Calculated properties

We ran RPBE//rev-vdW-DF2 on AlH(CH3)2Cl(ads) → AlH(CH3)2(ads) + Cl(ads) on Al-terminated RuAl(100) and found that its reaction barrier measured from the adsorbed reactant is 0.04 eV.
We ran RPBE//rev-vdW-DF2 on Br transfer from adsorbed MoBr4 to the Mo/Si-terminated tetragonal MoSi2(110) surface to give MoBr3* and Br* and found that its reaction barrier measured from the adsorbed reactant is 0.43 eV and its E_a,app (from the gas-phase reactant) is -2.94 eV.
When the CHNC(CH3)NC* fragmentation step giving CH3C(N)NC* + CH* on a CoAl(110) slab with an Al/Co mixed termination is calculated with r²SCAN+rVV10//rev-vdW-DF2 (remark: the same calculation in rev-vdW-DF2 missed its lab check; the slab's lower magnetic state isn't used), the reaction barrier measured from the adsorbed reactant is 1.02 eV.
We ran RPBE//rev-vdW-DF2 on the dissociation of adsorbed CH2CO into adsorbed CH2C and O on Ir(211) and found that its reaction barrier measured from the adsorbed reactant is 1.03 eV and its E_a,app (from the gas-phase reactant) is -0.52 eV.
When the reaction MoCp(CO)3* → Mo(CO)3* + (Cp)* on Mo(110) is calculated with r²SCAN+rVV10//rev-vdW-DF2 (remark: the same calculation in rev-vdW-DF2 missed its lab check; DFT didn't follow the whole path), the reaction barrier measured from the adsorbed reactant is 2.72 eV.
When the dissociation of adsorbed CH3CHC into adsorbed CH2CHC and H on Co(0001) is calculated with rev-vdW-DF2 (remark: this method missed its lab check), the reaction barrier measured from the adsorbed reactant is 0.84 eV.
We ran RPBE//rev-vdW-DF2 on the reaction Ti(CH3CH(CH3)O)2* → Ti(CH3CH(CH3)O)(CH3C(CH3)O)* + H* on N/Ti-terminated TiN(100) (remark: the barrier may be too low, as DFT didn't follow the whole path; the top lies below the separated reactants or products) and found that its reaction barrier measured from the adsorbed reactant is 0.88 eV.
When the reaction CH2NH* → CH2* + NH* on Si-terminated C54-TiSi2(111) is calculated with rev-vdW-DF2 (remark: this method missed its lab check), the reaction barrier measured from the adsorbed reactant is 1.21 eV and the E_a,app (from the gas-phase reactant) is -0.56 eV.
When the reaction CH2CC* → CHCC* + H* on Ni-terminated δ-Ni2Si(100) (axes b < a < c) is calculated with rev-vdW-DF2 (remark: this method missed its lab check), the reaction barrier measured from the adsorbed reactant is 0.93 eV.
When the reaction Rh(EtCp)(CO)2* → Rh(EtCp)(CO)* + CO* on Rh(111) is calculated with optB88-vdW//rev-vdW-DF2 (remark: the same calculation in rev-vdW-DF2 missed its lab check; it probably has a faster way to split), the reaction barrier measured from the adsorbed reactant is 0.04 eV and the E_a,app (from the gas-phase reactant) is -3.37 eV.
We ran RPBE//rev-vdW-DF2 on the Al(CH2CHCH2)Cl* fragmentation step giving AlCl* + CH2CHCH2* on an IrAl(110) slab with an Al/Ir mixed termination and found that its reaction barrier measured from the adsorbed reactant is 0.39 eV.
We ran RPBE//rev-vdW-DF2 on the elementary step Nb(CO)3* + * → Nb(CO)2* + CO* on Si-terminated NbSi2(10-12) and found that its reaction barrier measured from the adsorbed reactant is 0.34 eV.
When the reaction SiH3I* → SiH2I* + H* on Si-terminated ZrSi2(021) (axes c < a < b) is calculated with rev-vdW-DF2 (remark: this method missed its lab check), the reaction barrier measured from the adsorbed reactant is 0.22 eV and the E_a,app (from the gas-phase reactant) is -0.36 eV.
When the dissociation of adsorbed CH3C(CH)CHC(CH3)CH2O into adsorbed CH3C(C)CHC(CH3)CH2O and H on Ru(0001) is calculated with optB88-vdW//rev-vdW-DF2 (remark: the same calculation in rev-vdW-DF2 missed its lab check), the reaction barrier measured from the adsorbed reactant is 0.25 eV.
We ran r²SCAN+rVV10//rev-vdW-DF2 on the reaction CH3CH2C(O)CHCHCHCH* → CH3CHC(O)CHCHCHCH* + H* on Ni(111) (remark: the same calculation in rev-vdW-DF2 missed its lab check) and found that its reaction barrier measured from the adsorbed reactant is 0.39 eV.
We ran r²SCAN+rVV10//rev-vdW-DF2 on the reaction EtCpH* → (EtCp)* + H* on Ni/Si-terminated NiSi(111) (EtCpH: 1-ethylcyclopentadiene) (remark: the same calculation in rev-vdW-DF2 missed its lab check) and found that its reaction barrier measured from the adsorbed reactant is 0.68 eV and its E_a,app (from the gas-phase reactant) is -1.67 eV.
When the dissociation of adsorbed CH3C into adsorbed CH2C and H on W(110) is calculated with optB88-vdW//rev-vdW-DF2 (remark: the same calculation in rev-vdW-DF2 missed its lab check), the reaction barrier measured from the adsorbed reactant is 0.64 eV.
We ran r²SCAN+rVV10//rev-vdW-DF2 on the reaction COH* → OH* + C* on Si-terminated MnP-type RhSi(011) (axes b < a < c) (remark: the same calculation in rev-vdW-DF2 missed its lab check) and found that its reaction barrier measured from the adsorbed reactant is 0.93 eV.
When dissociation of adsorbed SiH2 into SiH* and H* on Si-terminated t-WSi2(112) (tetragonal) is calculated with optB88-vdW//rev-vdW-DF2 (remark: the same calculation in rev-vdW-DF2 missed its lab check; the barrier may be too low, as DFT didn't follow the whole path), the reaction barrier measured from the adsorbed reactant is 0.60 eV.
We ran optB88-vdW//rev-vdW-DF2 on CH2OH* → HCHO* + H* on Co/Si-terminated CoSi2(110) (remark: the same calculation in rev-vdW-DF2 missed its lab check) and found that its reaction barrier measured from the adsorbed reactant is 0.39 eV.
When the reaction NH2* → NH* + H* on Si-terminated TaSi2(10-12) is calculated with optB88-vdW//rev-vdW-DF2 (remark: the same calculation in rev-vdW-DF2 missed its lab check; the surface itself rearranges), the reaction barrier measured from the adsorbed reactant is 1.27 eV.
We ran r²SCAN+rVV10//rev-vdW-DF2 on the elementary step CCHCHCC* → CHCHCC* + C* on the Mo/N termination of β-Mo2N(001) (remark: the same calculation in rev-vdW-DF2 missed its lab check) and found that its reaction barrier measured from the adsorbed reactant is 0.77 eV.
When AlBrCl* → AlCl* + Br* on Al/Sc-terminated Al3Sc(111) is calculated with rev-vdW-DF2 (remark: this method missed its lab check), the reaction barrier measured from the adsorbed reactant is 0.13 eV.
We ran r²SCAN+rVV10//rev-vdW-DF2 on the reaction Al(CH3)2Cl* → Al(CH3)2* + Cl* on Al/Rh-terminated RhAl(110) (remark: the same calculation in rev-vdW-DF2 missed its lab check) and found that its reaction barrier measured from the adsorbed reactant is 0.03 eV and its E_a,app (from the gas-phase reactant) is -1.83 eV.